Computed values

Task: estimate the r²SCAN result for the (100) surface plane of Sr2Pb3O8 in #12.
Answer: ionisation potential from a semi-local functional 4.08 eV and depth of the conduction band minimum below the vacuum level in semilocal DFT 2.35 eV

Task: estimate the r²SCAN result for the (1-10) surface plane of Zr3SnO8 in #1 (remark: from the mean of two faces 0.5 eV apart; about 1.2 eV more on a face of like energy).
Answer: ionisation potential from a semi-local functional 6.40 eV and depth of the conduction band minimum below the vacuum level in semilocal DFT 2.35 eV